First-principles data

At the r2SCAN+rVV10 level, SbBr11 (P-1, No. 2) shows a mean atoms-in-molecules (AIM) basin volume for Sb of 15.2 Å3 and a mean atoms-in-molecules (AIM) basin volume for Br of 34.5 Å3.